Computed values

Within DFT (r2SCAN), an O atom (of a hydroxyl; neighbours Ga at 1.86 Å (which has 5 O), In at 2.14 Å (5 O); H at 0.982 Å; 0.98 Å from the defect) at interstitial H (charge -1; as a hydroxyl; nearest metals Ga at 2.3 Å, In at 2.8 Å, In at 2.9 Å, In at 3.2 Å and In at 3.3 Å) in non-crystalline InGaZnO4 (remark: not checked against measurements; a learned potential made the glass; it may ionize in a larger cell; metals trap two of the electrons, and in HSE06 such forms are almost never as stable as charge +1; without the cell's charged background, about 0.2 eV higher per unit of positive charge; with the core hole its sign may differ) is found to have an initial-state O 1s binding-energy shift (relative to its element's mean in the defect-free film) of 0.50 eV and an initial-state O 1s binding-energy shift (relative to the same atom without the defect) of 0.51 eV.